[r2SCAN+rVV10] short-circuited Pt(001)/PbTiO3(001)/Pt(001) capacitor with a tetragonal P4mm film, 21 cation planes thick, ending in PbO, fcc Pt strained to fit the film, abrupt single-domain model, planes counted from the interface that the polarization points away from (remark: not checked against measurements): density of states at the Fermi level in cation plane 13 = 2e-07 per eV per cation, density of states at the Fermi level in cation plane 14 = 1.3e-06 per eV per cation, density of states at the Fermi level in cation plane 15 = 2.6e-06 per eV per cation, density of states at the Fermi level in cation plane 16 = 2.3e-05 per eV per cation, density of states at the Fermi level in cation plane 17 = 4.3e-05 per eV per cation, density of states at the Fermi level in cation plane 18 = 0.00050 per eV per cation
[r2SCAN+rVV10] short-circuited Al(001)/KNbO3(001)/Al(001) capacitor with a tetragonal P4mm film, 16 cation planes thick, ending in NbO2 below and KO above, fcc Al strained to fit the film, abrupt single-domain model, polarized away from the top interface, planes counted from the interface that the polarization points away from (remark: not checked against measurements; an electrode reconstructed): density of states at the Fermi level in cation plane 13 = 0.0044 per eV per cation, density of states at the Fermi level in cation plane 14 = 0.32 per eV per cation, density of states at the Fermi level in cation plane 15 = 0.0090 per eV per cation, density of states at the Fermi level in cation plane 16 = 0.72 per eV per cation
[r2SCAN+rVV10] BaTiO3(001) thin-film capacitor (polar tetragonal P4mm phase) with VN(001) electrodes at zero bias (short circuit), 17 cation planes thick, ending in TiO2, rock-salt VN strained to fit the film, abrupt single-domain model, planes counted from the interface that the polarization points away from (remark: not checked against measurements): density of states at the Fermi level in cation plane 13 = 0.27 per eV per cation, density of states at the Fermi level in cation plane 14 = 0.0036 per eV per cation, density of states at the Fermi level in cation plane 15 = 0.28 per eV per cation, density of states at the Fermi level in cation plane 16 = 0.0033 per eV per cation, density of states at the Fermi level in cation plane 17 = 0.22 per eV per cation
[r2SCAN+rVV10] a shorted capacitor of tetragonal (P4mm) BaTiO3 (001) between Au(001) electrodes, 16 cation planes thick, ending in TiO2 below and BaO above, fcc Au strained to fit the film, abrupt single-domain model, polarized toward the top interface, planes counted from the interface that the polarization points away from (remark: not checked against measurements): density of states at the Fermi level in cation plane 13 = 0.00066 per eV per cation, density of states at the Fermi level in cation plane 14 = 0.00021 per eV per cation, density of states at the Fermi level in cation plane 15 = 0.0087 per eV per cation, density of states at the Fermi level in cation plane 16 = 0.020 per eV per cation